{"compound": "monoclinic HfO2", "system": "Zr-vacancy pair (Zr_Hf–V_O), charge -1, spin 1/2, on the O site with 4 Hf at a mean 2.20 Å, about C1 symmetry, nucleus: Hf with 6 O at 2.02 to 2.28 Å, 3.28 Å from the atom with the most spin", "method": "DD-PBE0 on HSE06 geometries", "remark": "hardly checked against measurements for such a metal; the orbital term is left out, and may be large; the isotropic part lacks core polarization", "isotropic component of the ¹⁷⁷Hf hyperfine tensor [MHz]": -4.03, "dipolar ¹⁷⁷Hf hyperfine coupling constant T (A∥ = a_iso + 2T) [MHz]": -2.64}